zinc blende gallium nitride in F-43m by WC => calculated band-gap energy 1.55 eV [measured: band gap 3.3 eV (zincblende, 0 K, direct)]
copper aluminum ditelluride (CuAlTe₂) in R3m, +3% uniaxial strain parallel to [1-100] by HSE06 => volume 28.2 Å³/atom
SrLi₂SiTe₄ in I-42m, (001) biaxial strain, ε = +0.8% by r2SCAN => volume 30.5 Å³/atom
Al₂BP₂As in P3m1, (0001) biaxial strain, ε = +1% by PET-MAD-S 1.6+D3(BJ) (machine-learned potential) => energy relative to the unstrained structure 2.304 meV atom⁻¹, mean in-plane stress σ_∥ (positive = tensile) 1.998 GPa
LaHfC in Pmmn by HSE06 (remark: doubtful: it includes the strain energy of another functional's geometry) => formation energy from the elements -0.49 eV per atom
Be₂Cd₂ZnTe₅ in R3m by PET-OMat-S+D3(BJ) (machine-learned potential) => C44 16.81 GPa, polycrystalline Poisson's ratio ν (Hill average) 0.317, longitudinal sound speed in the polycrystalline material 3.646 km/s, transverse elastic wave velocity in the polycrystal 1.888 km/s, Θ_D (elastic) 207.4 K
InAl₄P₄As in R3m, +2% strain along the [1-100] axis, no transverse cell relaxation by r2SCAN => lowest zone-centre optic mode frequency (negative when imaginary) 52.26 1/cm, direction-averaged optical dielectric constant 7.929, polarization-averaged long-wavelength refractive index 2.816
Ba₃Ti₂O₇ in Fmm2 by r²SCAN+D3(BJ)+SOC => volume 14.2 Å³/atom
BaSrMoWO₈ in I-4m2 by r2SCAN => maximum zone-centre vibrational frequency of the computational cell 948.4 1/cm, mixing energy relative to BaSrMo₂O₈ and BaSrW₂O₈ in the I-4m2 structure -0.892 meV atom⁻¹
SrCa₅O₆ in C2/m, (001) biaxial strain, ε = -1% by rigid-ion Morse (force field) => energy relative to the unstrained structure 1.511 meV atom⁻¹, mean in-plane stress σ_∥ (positive = tensile) -1.730 GPa
Y₄SiGe₃O₁₄ in Pm by SOGGA11 (remark: doubtful: it includes the strain energy of another functional's geometry) => mixing energy relative to Y₂Si₂O₇ and Y₂Ge₂O₇ in the P21/m structure 2.159 meV atom⁻¹
Pb₄CdSTe₄ in R-3m, +3% uniaxial strain parallel to [1-100] by r²SCAN+rVV10 => volume 31.4 Å³/atom
Ba₈SbP₃ in Amm2 by PBEsol => volume 35.6 Å³/atom
Sr₄ZnAl in P4/mmm by PBEsol => ρ_0λ along c 33.84 10⁻¹⁶ Ω m², polycrystalline Poisson's ratio ν (Hill average) 0.209, longitudinal sound speed in the polycrystalline material 3.426 km/s, transverse elastic wave velocity in the polycrystal 2.077 km/s, Θ_D (elastic) 207.2 K
Ra₂AsI in R-3m by r²SCAN+D3(BJ) => formation energy from the elements -1.73 eV per atom
NbAu₄ in I4/m, -2.4% uniaxial strain parallel to [001] by TM => mean density of states in a window of roughly ±0.2 eV centred on E_F 1.004 states/eV per atom, energy relative to the unstrained structure 2.022 meV atom⁻¹, σ (uniaxial, tension positive) -1.149 GPa